First-principles data

Within HSE06 + spin-orbit coupling, hole transport in orthorhombic Ca3SbAs (Pmmn) is found to have a Seebeck coefficient at 600 K and a carrier concentration of 1e+18 cm⁻³ of 540 μV/K, a Seebeck coefficient at 600 K and a carrier concentration of 1e+19 cm⁻³ of 344 μV/K, a Seebeck coefficient at 600 K and a carrier concentration of 1e+20 cm⁻³ of 164 μV/K and a Seebeck coefficient at 600 K and a carrier concentration of 1e+21 cm⁻³ of 48 μV/K.